Computed values

formula; case; method; remark; shortest Hf-N bond distance [Å]; maximum Hf–N bond length [Å]; shortest Hf–O bond length to the surface [Å]; longest Hf–O(surf) bond length [Å]; vertical distance above the highest heavy atom of the adsorbate-free surface [Å]
dried non-crystalline SiO2 with strained, surface-exposed Si and free OH at an areal density of 1.4 nm⁻²; "Hf atom (in C6H16HfN2; bonded to 2 N, and to 3 O of the surface) of reacted Hf(NEtMe)4 (split into C6H16HfN2 (on O and Si) and 2 × C3H8N (on Si)), areal coverage of 0.69 per square nanometer"; r2SCAN+rVV10; "one small patch, and a learned potential made the glass; the surface is metastable, as it has a lower form; other products may be lower"; 2.03; 2.36; 1.94; 2.05; 0.4